Calculated properties

1. elpasolite Cs2LiLaI6: GGA-PBE density 4.16 g/cm³, E_hull (compound itself excluded from the hull) 14 meV atom⁻¹, cohesive energy of the solid 3.02 eV atom⁻¹ [experimental value: Cs2LiLaI6 (elpasolite, Fm-3m): density = 4.3 g/cm³ (approximate value, Ce-doped)]